Simulation summary

Task: estimate the HSEsol result for a neutral Mo-on-W antisite defect (MoW) (next to 5 S and 1 Te) in monoclinic MoWS3Te (Pm) (calculated in a cell of 24 atoms).
Answer: calculated largest energy gap near the Fermi level 1.032 eV and calculated HOMO-LUMO gap 1.032 eV

Task: estimate the r2SCAN+D3(BJ) result for a Ge dopant on a Ga site (GeGa) in monoclinic GaInSSe (C2/m) (1 in every 6 substituted).
Answer: substitution energy E_sub 1.55 eV

Q: What does hybrid DFT (HSE06) give for a Ge dopant on a Si site (GeSi) (site 2 of 2) in rhombohedral TiW2Si2C5 (R3m) (1 in every 8 substituted) (remark: doubtful: the cell isn't fully relaxed)?
A: The DOS near EF (about ±0.4 eV) is 0.273 states/eV per atom.

Task: estimate the DFT (r2SCAN) result for Sb substituting for Sn (site 4 of 5) in Sn5Ge3Si4 (P3m1) (6.67% Sb).
Answer: a-axis lattice constant 4.190 Å, unit cell dimension c 21.09 Å, mean dopant–neighbour distance over the 4 closest atoms 2.719 Å and volumetric strain based on volume per atom 0.745 %

Task: estimate the PET-OMat-S (machine-learned potential) result for the (11-20) surface of WMo2Ru3 (P-6m2) (8.2 Å film).
Answer: surface energy σ 2.60 J/m^2

Q: What does DFT (r2SCAN) give for an Al dopant on an Ir site (AlIr) in CuAu-type IrNb (1 in every 16 substituted)?
A: The DOS near EF (about ±0.4 eV) is 0.734 states/eV per atom.

Task: estimate the hybrid DFT (HSE06) result for the (100) facet of tetragonal tungsten vanadium oxide WVO4 (P-421m) (9.4 Å thick) (remark: doubtful: it includes the strain energy of another functional's geometry).
Answer: surface energy σ 0.88 J/m^2

Q: What does hybrid DFT (HSE06) give for a film, in (0001) orientation, of NbNi3 intermetallic (about 13 Å thick, with titanium in place of the outermost niobium)?
A: The DOS near EF (about ±0.2 eV) is 0.175 states/eV per atom.

Q: What does hybrid DFT (HSE06) give for a Br dopant on a Cl site (BrCl) in trigonal cesium lithium rhodium chloride Cs2LiRhCl6 (P-3m1) (1 in every 18 substituted)?
A: The a-axis lattice constant is 7.332 Å, the unit cell dimension c is 6.157 Å, the mean dopant–neighbour distance over the 2 closest atoms is 2.603 Å and the volumetric strain based on volume per atom is 1.009 %.

Q: What does PET-OMat-S (machine-learned potential) give for a Ge dopant on an As site (GeAs) (site 2 of 3) in triclinic In6N2PAs3 (P1) (1 in every 6 substituted)?
A: The substitution energy E_sub is 0.97 eV.

Q: What does MS1 give for the (001) facet of monoclinic FeNaGe2O6 (C2/c) (5.3 Å thick) (remark: not the ground state)?
A: The maximum atom-resolved spin moment is 4.055 μB.

Q: What does DFT (r2SCAN) give for tetragonal Ba4Al intermetallic (I4/m)?
A: The a-axis lattice constant is 11.07 Å, the unit cell dimension c is 4.290 Å, the volumetric mass density is 3.639 g/cm^3, the mean nearest-neighbour (NN) spacing is 3.535 Å and the mean interatomic distance between aluminum and its 8 nearest neighbouring atoms is 3.535 Å.